Calculated properties

compound, space group, case, experiment, theory, remark, result
rhombohedral KNbO3, R3m, +0.75% uniaxial strain along [1-100], -, TM, "doubtful: the cells may differ in a second way, such as a distortion that only some of them made, so their differences needn't come from the stated change", strain energy per atom 0.026 meV atom⁻¹; uniaxial tensile stress (negative in compression) 0.351 GPa
ClI, Cmcm, -, -, rVV10, doubtful: it relaxed to a cell whose proportions differ from the given one's by over 8%, wavenumber of the lowest-lying optical phonon at the Brillouin zone centre (negative if imaginary) 49.41 cm⁻¹
Ag3F3O3W, R3, -, -, BLYP, -, atomic volume 15.9 Å^3/atom
CaTl2Te4, Cccm, -, -, HSE06, -, calculated VBM–CBM gap 0.50 eV
HfS2Te2V, P-3m1, -, -, rVV10, -, enthalpy of formation -0.74 eV per atom
AuInNi2, I-4m2, -, -, PET-OMat-S (machine-learned potential), -, bulk elastic modulus 137 GPa
HgSeSn, Cmme, "biaxial ε_∥ = -1%, (001) plane", -, r²SCAN+rVV10, -, a-axis lattice constant 5.852 Å; lattice constant b 5.947 Å; lattice parameter c 8.979 Å; mass density 8.466 g/cc; average nearest-neighbour interatomic distance 2.823 Å; shortest bond length from Hg to its first coordination sphere 2.926 Å
chalcopyrite AlCuSe2, I-42d, -, bulk modulus = 84 GPa (chalcopyrite), r2SCAN, -, bulk elastic modulus 72 GPa
C3Ge5, I-42m, at the lattice parameters of Si5C3, -, r2SCAN, -, average nearest-neighbour interatomic distance 1.964 Å; average Ge-site bond length (first coordination sphere) 2.014 Å
Ir5PTi, P4/mmm, -, -, HSE06, -, enthalpy of formation -0.74 eV per atom
Be2Ge2P3Sb, C2, -, -, PBEsol, -, enthalpy of formation -0.16 eV per atom
ZrC, P6/mmm, on the lattice of ZrO, -, revTPSS, -, density of states within about 0.2 eV of the Fermi energy 0.650 states/eV per atom
AsTi, P63/mmc, pressure: 2.5 GPa, -, HSE03, -, density of states within about 0.2 eV of the Fermi energy 0.339 states/eV per atom
PtSSe, P3m1, pressure: 6 GPa, -, BEEF-vdW, -, atomic volume 18.5 Å^3/atom
Cd2SeTe3Zn2, C2, -, -, rev-vdW-DF2, -, "calculated direct gap E_g,dir 0.626 eV"
Bi2Te5, C2/m, -, -, HSEsol+SOC, -, calculated VBM–CBM gap 0.00 eV